| crystal | case | functional | remark | result |
|---|---|---|---|---|
| Ru (0001), bare | reaction HfCl4 → HfCl3* + Cl* at a full inhibitor layer of acetylacetone (enol) (bound by Hacac → C5H7O2* + ½ H2; 2.5 per nm²), less one molecule per cell,, supercell area 1.57 nm², p<sub>gas</sub> = 10 Pa | transition-state theory on r2SCAN+rVV10 | not checked against measurements; with estimated vibrations | log10(r<sub>net</sub> / s⁻¹) per site at 150 °C, competing reactions neglected 4.2; log10(r<sub>net</sub> / s⁻¹) per site at 250 °C, competing reactions neglected 4.1; log10(r<sub>net</sub> / s⁻¹) per site at 350 °C, competing reactions neglected 4.1 |
| a-Si<sub>3</sub>N<sub>4</sub> with 4.3 F/nm² and 4.3 NH/nm² | reaction N-H* + SiMe3(NMe2) → N-SiMe3* + HNMe2 (SiMe3(NMe2) = (dimethylamino)trimethylsilane), supercell area 1.16 nm², p<sub>gas</sub> = 10 Pa | transition-state theory on HSE06-D3(BJ)//r2SCAN+rVV10 | r2SCAN+rVV10 missed its lab check on sticking probabilities; its edge-sharing tetrahedra may be unusually reactive; one patch of a glass that a learned potential made; the slab has a lower form | log10(r<sub>net</sub> / s⁻¹) per site at 150 °C, competing reactions neglected -7.6; log10(r<sub>net</sub> / s⁻¹) per site at 250 °C, competing reactions neglected -6.6; log10(r<sub>net</sub> / s⁻¹) per site at 350 °C, competing reactions neglected -5.8; log10(r<sub>net</sub> / s⁻¹) per site at 450 °C, competing reactions neglected -5.3 |
| a-Al<sub>2</sub>O<sub>3</sub> with a surface OH coverage of 7.2 per nm² | reaction O-H* + MoO2Br2 → O-MoO2Br* + HBr, supercell area 1.11 nm², p<sub>gas</sub> = 10 Pa | transition-state theory on ωB97M-V//r2SCAN+rVV10 | r2SCAN+rVV10 missed its lab check on sticking probabilities; includes a surface proton's move; one patch of a glass that a learned potential made; other bonds change too; the slab has a lower form | log10(r<sub>net</sub> / s⁻¹) per site at 150 °C, competing reactions neglected 4.0; log10(r<sub>net</sub> / s⁻¹) per site at 250 °C, competing reactions neglected 4.1; log10(r<sub>net</sub> / s⁻¹) per site at 350 °C, competing reactions neglected 4.1; log10(r<sub>net</sub> / s⁻¹) per site at 450 °C, competing reactions neglected 4.0 |
| a-TiO<sub>2</sub> with a surface OH coverage of 4.1 per nm² | reaction [C2H5O]* + Ru(tmm)(CO)3 → [C2H5O]Ru(tmm)(CO)2* + CO (Ru(tmm)(CO)3 = tricarbonyl(trimethylenemethane)ruthenium) at a full inhibitor layer of ethanol (bound by EtOH + OH* → C2H5O* + H2O; 4.1 per nm²), less one molecule per cell,, supercell area 1.46 nm², p<sub>gas</sub> = 10 Pa | transition-state theory on ωB97M-V//r2SCAN+rVV10 | not checked against measurements; an unconfirmed saddle; one patch of a glass that a learned potential made; with estimated vibrations | log10(r<sub>net</sub> / s⁻¹) per site at 150 °C, competing reactions neglected -11.7; log10(r<sub>net</sub> / s⁻¹) per site at 250 °C, competing reactions neglected -9.7; log10(r<sub>net</sub> / s⁻¹) per site at 350 °C, competing reactions neglected -8.3 |
| a-SiO<sub>2</sub> with a surface OH coverage of 4.1 per nm² | reaction O-H* + SiMe3(NEt2) → O-SiMe3* + HNEt2 (SiMe3(NEt2) = (diethylamino)trimethylsilane), supercell area 1.45 nm², p<sub>gas</sub> = 10 Pa | transition-state theory on rev-vdW-DF2//r2SCAN+rVV10 | this method missed its lab check on sticking probabilities; one patch of a glass that a learned potential made; the adsorbed and transition states count from slightly different forms of the surface; the reference surface relaxed to a lower form; the slab has a lower form | log10(r<sub>net</sub> / s⁻¹) per site at 150 °C, competing reactions neglected 2.2; log10(r<sub>net</sub> / s⁻¹) per site at 250 °C, competing reactions neglected 1.2; log10(r<sub>net</sub> / s⁻¹) per site at 350 °C, competing reactions neglected 0.5; log10(r<sub>net</sub> / s⁻¹) per site at 450 °C, competing reactions neglected 0.0 |
| W (110), bare | reaction Hf(NEtMe)4 → C12H31HfN4* + H* (by C-H scission; Hf(NEtMe)4 = tetrakis(ethylmethylamido)hafnium) at a full inhibitor layer of pyridine (bound by pyridine → C5H4N* + ½ H2; 4.7 per nm²), less one molecule per cell,, supercell area 1.48 nm², p<sub>gas</sub> = 10 Pa | transition-state theory on r2SCAN+rVV10 | not checked against measurements; assumes that the H is carried off; the inhibitors move aside, over an unknown barrier; with estimated vibrations | log10(r<sub>net</sub> / s⁻¹) per site at 150 °C, competing reactions neglected -10.7; log10(r<sub>net</sub> / s⁻¹) per site at 250 °C, competing reactions neglected -10.1; log10(r<sub>net</sub> / s⁻¹) per site at 350 °C, competing reactions neglected -9.6 |
| a-HfO<sub>2</sub> with a surface OH coverage of 6.7 per nm² | reaction [C11H19O2]* + HfCp(NMe2)3 → NMe2* + [C11H19O2]Hf(C5H5)(NMe2)2* (HfCp(NMe2)3 = (cyclopentadienyl)tris(dimethylamido)hafnium) at a full inhibitor layer of 2,2,6,6-tetramethyl-3,5-heptanedione (enol) (bound by Hthd + OH* → C11H19O2* + H2O; 1.7 per nm²), supercell area 1.19 nm², p<sub>gas</sub> = 10 Pa | transition-state theory on HSE06-D3(BJ)//r2SCAN+rVV10 | not checked against measurements; from a constrained structure, not a true saddle; one patch of a glass that a learned potential made; the final products' energy is unknown; with estimated vibrations | log10(r<sub>net</sub> / s⁻¹) per site at 150 °C, competing reactions neglected -55.0; log10(r<sub>net</sub> / s⁻¹) per site at 250 °C, competing reactions neglected -45.8; log10(r<sub>net</sub> / s⁻¹) per site at 350 °C, competing reactions neglected -39.6 |
| Mo (110), bare | reaction [C4H4N]* + MoCl5 → Cl* + [C4H4N]MoCl4* at a full inhibitor layer of pyrrole (bound by pyrrole → C4H4N* + ½ H2; 4.6 per nm²), supercell area 1.54 nm², p<sub>gas</sub> = 10 Pa | transition-state theory on rev-vdW-DF2//r2SCAN+rVV10 | not checked against measurements; an unconfirmed saddle; each molecule is taken to wait as the bound ion; the adsorbed precursor is ionized, so this holds only at about one per cell; the product can fall back, so it assumes a further step that takes 1 s; with estimated vibrations | log10(r<sub>net</sub> / s⁻¹) per site at 250 °C, competing reactions neglected -6.2; log10(r<sub>net</sub> / s⁻¹) per site at 400 °C, competing reactions neglected -5.4; log10(r<sub>net</sub> / s⁻¹) per site at 550 °C, competing reactions neglected -6.7 |
| TiN (100), bare | reaction Hf(NO3)4 → HfN3O9* + NO3* (in which further bonds part too), supercell area 1.16 nm², p<sub>gas</sub> = 10 Pa | transition-state theory on rev-vdW-DF2//r2SCAN+rVV10 | this method missed its lab check on sticking probabilities; a lower, reacted state exists; an upper limit; no saddle was found; other bonds change too; the adsorbed molecule has a nearly broken bond | log10(r<sub>net</sub> / s⁻¹) per site at 150 °C, competing reactions neglected 4.1; log10(r<sub>net</sub> / s⁻¹) per site at 250 °C, competing reactions neglected 4.0; log10(r<sub>net</sub> / s⁻¹) per site at 350 °C, competing reactions neglected 4.0; log10(r<sub>net</sub> / s⁻¹) per site at 450 °C, competing reactions neglected 4.0 |